Computed values

Ba₂LuInSe₅ (Cmc2₁, orthorhombic)
functional: r2SCAN+rVV10
ΔEf: -1.91 eV per atom

CoFeO(PO4) (C2/c)
functional: HSE06
calculated Eg (direct): 2.78 eV
density: 4.25 g/cm³

PbCdSe2 (R-3m)
functional: r2SCAN+rVV10
ΔEf: -0.66 eV per atom

beryllium sulfate (BeSO₄) (I4̄, tetragonal)
functional: r²SCAN
ΔEf: -1.98 eV per atom
experimental value: formation enthalpy = -288.05 kcal/mol (α, 298 K)